DFT results

formula, symmetry, system, method, remark, result
zinc-blende Ge0.5Si0.5, -, "platinum interstitial, under the most favourable growth conditions for the dopant, Δμ_Pt = -1.38 eV relative to the elemental phase", r2SCAN with HSE06 band edges, a lower state may be missing; not checked against measurements, formation energy with Fermi level at valence band top (charge 0) 2.83 eV; formation energy with Fermi level in mid gap 2.83 eV
2H-MoSe2, P63/mmc, "tantalum interstitial, under the most favourable growth conditions for the dopant, Δμ_Ta = -0.58 eV relative to the elemental phase", r2SCAN+rVV10 with HSE06 band edges, a lower state may be missing; not checked against measurements, formation energy with Fermi level at valence band top (charge +3) 2.98 eV; formation energy with Fermi level at valence band top (charge +2) 3.26 eV; formation energy with Fermi level at valence band top (charge +1) 4.42 eV; formation energy with Fermi level at valence band top (charge 0) 5.50 eV; formation energy with Fermi level at valence band top (charge -1) 6.28 eV; formation energy with Fermi level at valence band top (charge -2) 8.20 eV